Formula; Symmetry; Functional; Result
Sr2P7Br; P213, No. 198; r²SCAN; "electron density-of-states effective mass 4.4 m_0; effective density of states for electrons at T = 300 K 2.3e+20 cm⁻³; spacing of the two lowest CBs 0.00 eV; effective mass (holes) 4.0 m_0; mh* (DOS) 8.5 m_0; effective density of states at the valence band edge at 300 K 6.2e+20 cm⁻³"
V2O3(OH); Pm; r²SCAN+U; "electron density-of-states effective mass 1.4 m_0; effective density of states for electrons at T = 300 K 4.3e+19 cm⁻³; spacing of the two lowest conduction bands in the spin channel of the CBM 0.38 eV; separation between the spin-up and spin-down conduction band minima 1.19 eV; effective mass (holes) 4.8 m_0; mh* (DOS) 5.6 m_0"